Calculated properties

* Si3 Ti5 (P6_3/mcm, #193), Cl on Si's site near Si on Ti's site, on one Ti 4d site: DFT-r2SCAN (remark: probably only metastable against splitting into two defects) distance of the Cl defect from the nearest ideal Si lattice position 0.24 Å